- a Ga dangling bond (backed by three N) with added H near the interface of Si3N4 on the polar faces of GaN, 0.6 Å into the GaN from interface 1, the Ga face, (0001), of GaN against Si3N4: r²SCAN (remark: one site in one model; a lower structure may be missing; not checked against measurements) BE w.r.t. free H atom (positive = bound, midgap E_F in GaN) 2.75 eV
- C on O's site with added H near the interface of amorphous SiO2 on amorphous InGaZnO4, 1.2 Å into the amorphous SiO2 from interface 1: HSE (remark: one site in one model; includes a wider rearrangement of the stack; an unsure charge correction; its depth differs with its charge; not checked against measurements) energy gain on capture of a free H atom (positive if bound) without change of the charge state +2 1.62 eV
- an O vacancy with added H near the interface of Al2O3 on GaN(0001), 1.1 Å into the amorphous Al2O3 from interface 2, the N face, (000-1), of GaN against Al2O3: HISS (remark: one site in one model; the defect moves or rebonds away from this site; the passivant doesn't stay bonded at the defect; includes a wider rearrangement of the stack; its depth differs with its charge; not checked against measurements) energy gain on capture of a free H atom (positive if bound) without change of the charge state 0 1.55 eV